DFT results

V2MoFe (Fm-3m) was studied in r²SCAN (remark: doubtful), where its Fermi-surface average of v_F equals 2.712 10⁵ m/s.

Within SevenNet-0 (machine-learned potential), TiV2Ir (F-43m) is found to have an isotropic aggregate V_P of 5.062 km s⁻¹, a polycrystalline shear wave velocity of 1.778 km s⁻¹ and a θ_D^el of 247.9 K.

Within PBEsol, ZrMo2C (P6_3/mmc) is found to have a lowest optical-branch frequency at the BZ center (negative for an imaginary mode) of -34.30 1/cm.

PbB2HfSe6 (R-3) was studied in DD-r²SCANH, where its computed band gap E_g equals 1.99 eV.

Pb2Zn2S3Se (R3m) was studied in PBEsol, where its formation energy per atom equals -0.49 eV atom⁻¹.

Within HSE06, NbRuIrCo (Pmmm) ((001) biaxial strain, ε = -1.6%) is found to have a volume of 13.3 A^3/atom.

Si5Ge (P21) was studied in GFN1-xTB (tight binding), where its computed band gap E_g equals 0.68 eV.

Hf2SnSe4Te2 (P3m1) was studied in rev-vdW-DF2, where its electronic DOS in a window of about ±0.2 eV centered on the Fermi energy equals 0.220 states/eV per atom.

AuB3 (P-6m2) was studied in PBEsol, where its electronic DOS in a window of about ±0.2 eV centered on the Fermi energy equals 0.050 states/eV per atom, its ħω_p (directional average) equals 3.646 eV, its in-plane Drude plasma frequency equals 3.486 eV, its Drude plasma energy ħω_p along the c axis equals 3.949 eV, its product of resistivity and electron mean free path, averaged over directions equals 35.98 10⁻¹⁶ Ω m² and its resistivity–mean free path product in the basal plane equals 39.57 10⁻¹⁶ Ω m².

Ti3TaSn2 (P-3m1) was studied in r²SCAN, where its computed band gap E_g equals 0.00 eV.

Within CAM-B3LYP, AlGa3P2Sb2 (C2) ((100) biaxial strain, ε = -1%) is found to have a computed band gap E_g of 4.05 eV.

ScZrPSe (R3m) was studied in PET-MAD-S 1.6 (machine-learned potential), where its arithmetic mean of the Voigt and Reuss shear moduli equals 55.89 GPa, its polycrystalline Young's modulus (Hill) equals 140.2 GPa, its second-order elastic constant C11 equals 162.4 GPa, its second-order elastic constant C12 equals 47.44 GPa, its second-order elastic constant C13 equals 63.90 GPa and its second-order elastic constant C33 equals 185.2 GPa.

HgBeS2 (Cm) was studied in BEEF-vdW, where its orientationally averaged effective hole mass (harmonic average) equals 0.417 mₑ.

Within PBEsol, tetragonal rutile stannic oxide ((100) biaxial strain, ε = -1%) is found to have a strain energy of 2.075 meV per atom and a ⟨σ_∥⟩ (tension positive) of -2.570 GPa.

Within r²SCAN+SOC, Pb3CdTe4 (Pmmm) (+2% biaxial strain in the (001) plane, other dimensions held) is found to have a computed band gap E_g of 0.00 eV.

MoTaSe4 (P-6m2) was studied in HSE06+D3(BJ) (remark: without LO-TO splitting), where its ω_max(Γ) equals 365 1/cm.

MgMnNi4Au2N2 (I4/mmm) ((100) biaxial strain, ε = -3%) was studied in HSE06 (remark: not the ground state), where its electronic DOS in a window of about ±0.2 eV centered on the Fermi energy equals 0.141 states/eV per atom, its spin polarization near E_F equals -17.37 % and its highest spin magnetic moment among all atomic sites equals 3.402 μ_B.

Si3C (P3m1) (at 15 GPa) was studied in r²SCAN, where its electronic DOS in a window of about ±0.2 eV centered on the Fermi energy equals 0.259 states/eV per atom and its Fermi-surface average of v_F equals 6.847 10⁵ m/s.

As measured, unstrained Cu2ZnGeS4 (stannite, I-42m) has a band gap of 2.25 eV (300 K, direct). Within M05-2X, stannite-type CZGS ((001) biaxial strain, ε = -1.5%) is found to have a computed band gap E_g of 4.55 eV.

Ti3TaZn2 (P-3m1) was studied in optPBE-vdW, where its volume equals 16.4 A^3/atom.

Within r²SCAN, La3Zn2 (I4/mmm) is found to have a lattice constant a of 3.819 Å, a length of lattice vector c of 19.72 Å, a D_calc of 6.323 g/cm3, a nearest-neighbor distance averaged over all atoms of 3.210 Å and an average bond length from Zn to its 8 closest atoms of 3.227 Å.

Within LDA, KBrF6 (potassium hexafluorobromate) (R-3) (remark: doubtful: it includes the strain energy of another functional's geometry) is found to have a formation energy per atom of -1.83 eV atom⁻¹.

Within r²SCAN, BaSrGa4 (F-43m) is found to have a formation energy per atom of -0.41 eV atom⁻¹.

LuScSi2O7 (C2) was studied in r²SCAN, where its orientationally averaged effective hole mass (harmonic average) equals 3.094 mₑ.

Within r²SCAN+D3(BJ), La4AsPI4 (C2/m) is found to have a mean I-site bond distance (CN = 3) of 3.285 Å.

Within r²SCAN, Ac2O3 (actinium(III) oxide) (P-3m1) (at 12 GPa) is found to have a lowest optical-branch frequency at the BZ center (negative for an imaginary mode) of 92.30 1/cm.

Within vdW-DF3-opt2, IrRhPt10 (I4/mmm) is found to have an electronic DOS in a window of about ±0.4 eV centered on the Fermi energy of 1.496 states/eV per atom and a mixing energy relative to RhPt5 and IrPt5 in the P4/mmm structure of -2.466 meV per atom.

Within r²SCAN, In5GaP4As2 (P3m1) (at the lattice parameters of In5GaP4Sb2) is found to have a nearest-neighbor distance averaged over all atoms of 2.591 Å and a mean As-site bond distance (CN = 4) of 2.672 Å.

Within r²SCAN-L, ZrNbAlC (P6_3mc) is found to have an electronic DOS in a window of about ±0.2 eV centered on the Fermi energy of 0.342 states/eV per atom.

Within r²SCAN+rVV10, SnZr3STe7 (P3m1) (ε_biax = -3.6% in the (0001) plane, all other strains zero) (remark: without LO-TO splitting) is found to have an ω_max(Γ) of 290 1/cm.

Within PBEsol, ZrTi2B2 (I4/mmm) is found to have a second-order elastic constant C33 of 393.9 GPa, a second-order elastic constant C44 of 128.2 GPa, a ħω_p (directional average) of 5.072 eV, an in-plane Drude plasma frequency of 5.045 eV, a Drude plasma energy ħω_p along the c axis of 5.125 eV and a product of resistivity and electron mean free path, averaged over directions of 8.265 10⁻¹⁶ Ω m².

ZrTaW8 (P-1) was studied in HSE06, where its electronic DOS in a window of about ±0.2 eV centered on the Fermi energy equals 0.366 states/eV per atom.